Calculated properties

According to r2SCAN, Sb2GaP3 (Immm) has a density of 5.572 g/cm^3, a ⟨dNN⟩ of 2.687 Å, an a of 3.847 Å, a cell length b of 5.467 Å, a lattice parameter c of 11.51 Å and an average Sb-site bond length (6 nearest neighbors) of 2.749 Å.